Calculated properties

Formula; Case; Theory; Remark; Result
amorphous SiO2 with 4.1 OH per nm²; "reaction O-H* + Hf(NEtMe)4 → O-Hf(NEtMe)3* + HNEtMe (Hf(NEtMe)4 = tetrakis(ethylmethylamido)hafnium) at a full inhibitor layer of (dimethylamino)trimethylsilane (bound by SiMe3(NMe2) + H* → SiC3H9* + C2H7N; 2.8 per nm²), less one molecule per cell,, 1.45 nm² cell, gas at 10 Pa"; transition-state theory on r2SCAN+rVV10; "not checked against measurements; from a constrained structure, not a true saddle; one patch of a glass that a learned potential made; the slab has a lower form; with estimated vibrations"; "log10(r_net / s⁻¹) per site at 150 °C, competing reactions neglected -3.1; log10(r_net / s⁻¹) per site at 250 °C, competing reactions neglected -4.1; log10(r_net / s⁻¹) per site at 350 °C, competing reactions neglected -4.7"
bare TiN(100); "reaction Mo(NMe2)4 → C8H23MoN4* + H* (by C-H scission, on the surface's metal atoms; Mo(NMe2)4 = tetrakis(dimethylamido)molybdenum) at a full inhibitor layer of butanethiol (bound by BuSH → C4H9S* + ½ H2; 5.6 per nm²), 1.78 nm² cell, gas at 10 Pa"; transition-state theory on optB88-vdW//r2SCAN+rVV10; "not checked against measurements; from a constrained structure, not a true saddle; its electronic state is in doubt; the final products' energy is unknown; the reference layer relaxed to a lower form; with estimated vibrations"; "log10(r_net / s⁻¹) per site at 150 °C, competing reactions neglected -74.2; log10(r_net / s⁻¹) per site at 250 °C, competing reactions neglected -61.3; log10(r_net / s⁻¹) per site at 350 °C, competing reactions neglected -52.5"
bare W(110); "reaction HfCp(NMe2)3 → Hf(C5H5)(NMe2)2* + NMe2* (HfCp(NMe2)3 = (cyclopentadienyl)tris(dimethylamido)hafnium) at a full inhibitor layer of C6H6 (bound by C6H6 → C6H5* + ½ H2; 2.7 per nm²), 1.48 nm² cell, gas at 10 Pa"; transition-state theory on rev-vdW-DF2//r2SCAN+rVV10; "not checked against measurements; from a constrained structure, not a true saddle; the final products' energy is unknown; the inhibitors move aside, over an unknown barrier; with estimated vibrations"; "log10(r_net / s⁻¹) per site at 150 °C, competing reactions neglected -34.0; log10(r_net / s⁻¹) per site at 250 °C, competing reactions neglected -28.9; log10(r_net / s⁻¹) per site at 350 °C, competing reactions neglected -25.3"
clean copper (111) surface; reaction Si(nPr)Cl3 → Si(nPr)Cl2* + Cl* (Si(nPr)Cl3 = trichloro(propyl)silane), surface cell area 0.88 nm², p = 10 Pa; transition-state theory on rev-vdW-DF2//r2SCAN+rVV10; "this method missed its lab check on sticking probabilities; the product can fall back, so it assumes a further step that takes 1 s"; "log10(r_net / s⁻¹) per site at 150 °C, competing reactions neglected -5.1; log10(r_net / s⁻¹) per site at 250 °C, competing reactions neglected -4.3; log10(r_net / s⁻¹) per site at 350 °C, competing reactions neglected -4.7; log10(r_net / s⁻¹) per site at 450 °C, competing reactions neglected -5.7"
a-Si3N4 with 4.3 NH2/nm² and 4.3 NH/nm²; "reaction [C5H9O2]* + MoO2Cl2 → Cl* + [C5H9O2]MoO2Cl at a full inhibitor layer of pivalic acid (bound by tBuCOOH + NH2* → C5H9O2* + NH3; 3.4 per nm²), surface cell area 1.16 nm², p = 10 Pa"; transition-state theory on HSE06-D3(BJ)//r2SCAN+rVV10; "not checked against measurements; a higher saddle may lie on the way; an unconfirmed saddle; its edge-sharing tetrahedra may be unusually reactive; one patch of a glass that a learned potential made; the by-product is still bonded; the slab has a lower form; with estimated vibrations"; "log10(r_net / s⁻¹) per site at 250 °C, competing reactions neglected -20.0; log10(r_net / s⁻¹) per site at 400 °C, competing reactions neglected -15.6; log10(r_net / s⁻¹) per site at 550 °C, competing reactions neglected -12.7"
OH-terminated amorphous Al2O3 (7.2 OH nm⁻²); "reaction [CHO2]* + Mo(CO)6 → [CHO2]Mo(CO)5* + CO at a full inhibitor layer of HCOOH (bound by HCOOH + OH* → CHO2* + H2O; 4.5 per nm²), less one molecule per cell,, surface cell area 1.11 nm², p = 10 Pa"; transition-state theory on HSE06-D3(BJ)//r2SCAN+rVV10; "not checked against measurements; an unconfirmed saddle; one patch of a glass that a learned potential made; the slab has a lower form; with estimated vibrations"; "log10(r_net / s⁻¹) per site at 150 °C, competing reactions neglected -9.0; log10(r_net / s⁻¹) per site at 250 °C, competing reactions neglected -7.3; log10(r_net / s⁻¹) per site at 350 °C, competing reactions neglected -6.2"
Si(100)-(2×1), with one OH and one H on each dimer, and every OH on the same side of the row; reaction aniline → NHPh* + H* (by N-H scission, opening one of the surface's Si-Si bonds), 1.18 nm² cell, gas at 10 Pa; transition-state theory on rev-vdW-DF2//r2SCAN+rVV10; "this method missed its lab check on sticking probabilities; the product can fall back, so it assumes a further step that takes 1 s; the saddle covers only part of the step"; "log10(r_net / s⁻¹) per site at 150 °C, competing reactions neglected -7.6; log10(r_net / s⁻¹) per site at 250 °C, competing reactions neglected -6.8; log10(r_net / s⁻¹) per site at 350 °C, competing reactions neglected -7.7; log10(r_net / s⁻¹) per site at 450 °C, competing reactions neglected -8.5"
bare Mo(110); "reaction HfCl4 → HfCl4* (between the inhibitors) at a full inhibitor layer of (dimethylamino)trimethylsilane (bound by SiMe3(NMe2) → SiC5H14N* + ½ H2; 2.0 per nm²), 1.54 nm² cell, gas at 10 Pa"; transition-state theory on rev-vdW-DF2//r2SCAN+rVV10; "not checked against measurements; from a constrained structure, not a true saddle; the inhibitors move aside, over an unknown barrier; the top may be a constrained point on the way into the layer; with estimated vibrations"; "log10(r_net / s⁻¹) per site at 150 °C, competing reactions neglected -0.7; log10(r_net / s⁻¹) per site at 250 °C, competing reactions neglected -0.8; log10(r_net / s⁻¹) per site at 350 °C, competing reactions neglected -2.2"